When Mn substitution for Si at the (101) TB of C54 TiSi2 (one impurity atom per 0.80 nm², a being the shortest cell edge and c the longest) is calculated with RPBE (remark: not checked against measurements), the lowest segregation energy, referenced to a substitutional site in bulk TiSi2 (negative values favour segregation) is -0.75 eV.
We ran RPBE on Co substituting for Ti at the coherent interface of C54 TiSi2(001) with O-terminated α-quartz SiO2(0001) (one solute atom per 0.59 nm², matched at 1:1 surface cells, rotated by 0.1°, SiO2 strained by -2.9% and -3.4%, with a the shortest axis and c the longest) (remark: not checked against measurements; an idealized interface, with no sites tried inside the SiO2) and found that its lowest segregation energy, referenced to a substitutional site in bulk TiSi2 (negative values favour segregation) is -0.96 eV.
When Ni-for-Ti substitutional defect at the coincidence heterointerface between C54 TiSi2(001) and Si-terminated 3C-SiC(111) (substitution for Ti, distance to interface plane 3.4 Å, 1 solute/0.59 nm², 3:7 surface cells, twisted by 10.7°, SiC strained by 1.6% and 1% in plane, shortest axis a and longest c) is calculated with DFT-r2SCAN (remark: not checked against measurements; an idealized interface, with no sites tried inside the SiC), the solute segregation energy, referenced to a substitutional site in bulk TiSi2 (negative values favour segregation) is -1.05 eV.